DFT results

Formula; Space group; Case; Method; Mass-weighted structural difference ΔQ = (Σ m_i ΔR_i²)^½ between charge states -2 and -3 [amu^½ Å]; max. atomic displacement, -2/-3 [Å]
GaInO₄Zn; P2/m, No. 10; Al-vacancy pair (Al_Ga–V_Ga), ordered cations, spin moment of 1 μB in the -2 charge state and 0 μB in the -3 charge state, with the -3 state in a metastable geometry; DD-r2SCAN; 4.76; 0.35